perovskite YScO3 by r2SCAN -> mh* (Fröhlich model) 1.5 m_e, me* (Fröhlich model) 3.3 m_e
AlN (F-43m, cubic) by r2SCAN -> mh* (Fröhlich model) 2.3 m_e, me* (Fröhlich model) 0.38 m_e
Hf7ZrO16 (P1, triclinic) by r2SCAN -> mh* (Fröhlich model) 2.3 m_e, me* (Fröhlich model) 2.7 m_e
Al6Ge5 (R-3c, rhombohedral) by r2SCAN -> mh* (Fröhlich model) 0.47 m_e, me* (Fröhlich model) 0.23 m_e